Calculated properties

NiH (Fm-3m), (001) surface, 9.3 Å film / DFT (PBEsol) / workfunction: 4.97 eV
tantalum diarsenide (TaAs$_2$) (No. 12), (100)-oriented surface, 16.2 Å thick film / DFT (r2SCAN) / workfunction: 5.03 eV
LaMn$_2$Si$_2$(101) surface (No. 139), 11.3 Å thick film / DFT (PBE) / workfunction: 4.56 eV
rhombohedral antimony(0001) surface, 7.4 Å thick film / DFT (LDA) (remark: doubtful) / workfunction: 4.52 eV; vs measured: Sb (rhombohedral, R-3m): work function 4.6 eV
CSTi$_4$(100) surface (No. 119), 8.9 Å thick film / DFT (PBE) / workfunction: 3.49 eV
layered perovskite O$_4$Sr$_2$V(001) surface, 19.2 Å thick film / DFT (r2SCAN) / workfunction: 2.13 eV
AlC$_2$Zr(110) surface (No. 123), 11.4 Å thick film / DFT (LDA) / workfunction: 4.40 eV
AlGaO$_3$, substitutional Zn on the Ga site in a sheet, substitution level 1/7 / AM05 (remark: doubtful) / workfunction: 8.42 eV
MoS$_2$Te$_2$W (No. 8), free-standing 2D crystal, 2 layers thick / DFT (r2SCAN) (remark: doubtful) / workfunction: 5.92 eV
PtNiGe2 (P21/m), (010) surface, 3.6 Å film / DFT (PBEsol) / workfunction: 4.94 eV
CN$_2$Zr$_3$(10-10) surface (No. 164), 8.5 Å thick film / DFT (PBEsol) / workfunction: 3.63 eV
Al$_2$NiPt(100) surface (No. 4), 9.5 Å thick film / DFT (PBEsol) / workfunction: 4.59 eV